Simulation summary

When CdInGaTe4 (I-4) is calculated with r2SCAN+rVV10 (remark: doubtful: it includes the strain energy of another functional's geometry), the excess enthalpy over a mechanical mixture of I4̄ CdIn₂Te₄ and I4̄ CdGa₂Te₄ is -2.570 meV atom⁻¹.